Simulation summary

the reaction Al(CH3CH(CH2)CH3)3F* → Al(CH3CH(CH2)CH3)2F* + CH3CH(CH2)CH3* on Al-terminated Al3Ti(110) by harmonic transition-state theory on rev-vdW-DF2 (remark: this method missed its lab check on barriers; an earlier saddle may be higher; only an estimate, as no saddle converged) => log10 of the forward rate constant in s⁻¹ (200 °C) 8.7, log10 of the forward rate constant in s⁻¹ (300 °C) 9.5, log10 of the forward rate constant in s⁻¹ (400 °C) 10.1, log10 of the backward rate constant in s⁻¹ (300 °C, per site at unit coverages) 7.3
amorphous SiO2 with 4.1 OH per nm², C atom (in a molecule with no bond to the surface; bonded to 2 H and 2 C; C-C 1.52 Å) of intact adsorbed butanal, coverage 0.69 per nm² by r²SCAN ΔSCF on r²SCAN+rVV10 geometries (remark: its lab check passed, but had no case like this; one small patch, and a learned potential made the glass; the surface is metastable, as it has a lower form; at best metastable, as a reacted form is lower) => core-level C 1s binding energy (from the vacuum level of the adsorbate-free surface, calibrated to one measured line) 290.46 eV
Rh self-diffusion along the coincidence interface of Rh(111) with Si-terminated 3C-SiC(111), matched at 4:3 surface cells, rotated by 30°, SiC strained by 0.7% and 0.7% by RPBE (remark: the same calculation in r2SCAN missed its lab check; an idealized interface; metastable, as the host can rebuild around the defect; may depend on the cell's width) => migration barrier of the Rh self-interstitial (along [-101]) 1.20 eV, migration barrier of the Rh self-interstitial (along [1-21]) 1.20 eV
SiOC(CF3)(CHC(CF3)(O)) on the (0001) surface of ruthenium by rev-vdW-DF2 => shortest bond from adsorbate O to surface Ru 2.21 Å, shortest bond from adsorbate C to surface Ru 2.12 Å, shortest bond from adsorbate Si to surface Ru 2.31 Å, longest O-C bond length within the adsorbate 1.43 Å, longest C-C bond length within the adsorbate 1.53 Å, O-Si bond length within the adsorbate 1.68 Å
mono-H-terminated Si(111), one H per top-layer Si, etch step F2(g) → F (on a further H) + F (on a further Si), with the surface's Si-H parted, which frees HF (the first reaction of F2 near the Si-Si back bond of (*Si)SiF3; once the site has reacted with 2 HF), 1.15 nm² cell by HSE06-D3(BJ)//r²SCAN+rVV10 with a ωB97M-V cluster correction (remark: not checked against measurements) => reaction energy (from the separated reactants to the product) -6.96 eV
bimolecular gas-phase abstraction step CH3 + Al(CH3)2Cl → CH3Cl + Al(CH3)2 by transition-state theory with Eckart tunneling on PW6B95-D3(BJ)//ωB97X-D3(BJ) => log10 of the rate constant in cm³ molecule⁻¹ s⁻¹ (100 °C, high-pressure limit) -32.1, log10 of the rate constant in cm³ molecule⁻¹ s⁻¹ (200 °C, high-pressure limit) -28.0, log10 of the rate constant in cm³ molecule⁻¹ s⁻¹ (300 °C, high-pressure limit) -25.3, log10 of the rate constant in cm³ molecule⁻¹ s⁻¹ (400 °C, high-pressure limit) -23.5
Ir_3 cluster on the clean RuAl(110) surface, lowest flat-lying form by PBEsol => shortest Ir-Ir distance within the cluster 2.54 Å, shortest distance to a surface Ru atom 2.40 Å, net Bader charge on the cluster -2.61 e, net Hirshfeld spin moment on the cluster 0.0 μB, adhesion energy against the free cluster frozen in this shape (positive if bound) 14.20 eV
rock-salt AlN co-doped with 12.5 at.% Mg and 12.5 at.% Si (cation basis), stress-free, one quasi-random Al36Mg6Si6N48 cell by r2SCAN (remark: not checked against measurements) => lattice constant a 4.049 Å
reaction Rh(CH2CHCHCH2)Cp(g) + 47/4 O2(g) → Rh(s) + 9 CO2(g) + 11/2 H2O(g) by ωB97M-V with measured sublimation enthalpies (remark: this method missed its lab check) => reaction enthalpy at 298 K -52.35 eV
isolated neutral Ga–Se atom pair, lowest electronic state found, spin-unrestricted by scalar-relativistic r²SCAN => expectation value of S² (0.25 Å apart) 0.75, expectation value of S² (0.3 Å apart) 0.75, expectation value of S² (0.35 Å apart) 0.75, expectation value of S² (0.4 Å apart) 0.75, expectation value of S² (0.45 Å apart) 3.76, expectation value of S² (0.5 Å apart) 0.75
β-gallium(III) oxide [C2/m], N interstitial (N_i), net spin 1 μB at charge +2 and 2 μB at charge +1, in a metastable form at charge +2 by r2SCAN => mass-weighted displacement ΔQ between the charge states (+2/+1) 5.38 amu^½ Å, largest displacement of an atom between the charge states (+2/+1) 0.56 Å
Sr-substituted polar orthorhombic HfO2 with Sr on 6.25% of cation sites and 3.12% of the O sites vacant to compensate it, (111) film at 0% biaxial strain, one quasi-random Hf30Sr2O62 cell by r²SCAN+rVV10 => mean Born effective charge of Sr 2.65 e, mean Born effective charge of Hf 5.14 e, mean Born effective charge of O -2.57 e